SrMgCu2As2 (P-3m1, no. 164)
functional: HSE06 hybrid DFT
remark: doubtful: it includes the strain energy of another functional's geometry
ΔHf: -0.72 eV per atom

FeGa2 (P4/mmm, no. 123)
functional: optB88-vdW
remark: not the ground state; doubtful
N(E) within ~0.2 eV of EF: 0.698 states/eV per atom
⟨vF⟩: 4.080 10⁵ m/s

SrPtCu4 (P-6m2)
functional: GAM
cell volume per atom: 17.8 Å³/atom

Hf2Ir2Co2InGa (I-4)
functional: HLE17
N(E) within ~0.4 eV of EF: 0.357 states/eV per atom
spin polarization near EF: 37.77 %
maximum local spin moment: 1.372 μB

TaMoS2Te2 (R3m, no. 160)
functional: rev-vdW-DF2
ΔHf: -0.64 eV per atom

Cu4LiAl (C2/m, no. 12), +2% uniaxial strain along [001], other dimensions held
functional: HSE06 hybrid DFT
computed E_gap: 0.00 eV

Mg4RuAg3 (P4/mmm, no. 123)
functional: PBEsol+SOC
N(E) within ~0.2 eV of EF: 0.556 states/eV per atom

Ta2W3N5 (Amm2, no. 38), +2% biaxial strain in the (001) plane
functional: PET-OMat-S (machine-learned potential)
total energy per atom referenced to zero strain: 18.13 meV per atom
average in-plane stress (tensile positive): 13.08 GPa

C4H7BrINS2 (Cc, no. 9), at 3 GPa
functional: PET-OMAD-S+D3(BJ) (machine-learned potential)
lowest optical phonon frequency at Γ (imaginary shown as negative): -92.66 1/cm

ordered Hg0.4Cd0.6Te (R3m, no. 160), +2% biaxial strain in the (11-20) plane
functional: r2SCAN meta-GGA
total energy per atom referenced to zero strain: 5.439 meV per atom
average in-plane stress (tensile positive): 1.295 GPa

Hf3Co3Cu4 (P3m1, no. 156)
functional: PET-OMat-S (machine-learned potential)
bulk modulus K: 112 GPa

ordered Cd0.25Hg0.25Zn0.5Te (Pmm2, no. 25), Pm order with 62% unlike pairs
functional: Stillinger-Weber (force field)
cell volume per atom: 31.0 Å³/atom